Simulation summary

a-InGaZnO4 cooled at a rate of 270 × 10¹² K/s, O atom (bonded to 2 In, 1 Ga and 1 Zn; 2.66 Å from the defect) at an O vacancy holding two H (charge 0; as two H on metals; the missing O was bonded to 2 Ga and 1 Zn; nearest metals Zn at 1.8 Å, Ga at 2.0 Å, Ga at 2.2 Å, In at 3.6 Å and Zn at 3.7 Å); LAK on r2SCAN geometries (remark: such values missed their lab check; a learned potential made the glass; includes a lasting rearrangement of the glass; the sign means little, as η is near 1); ¹⁷O QCC (C_Q) -2.17 MHz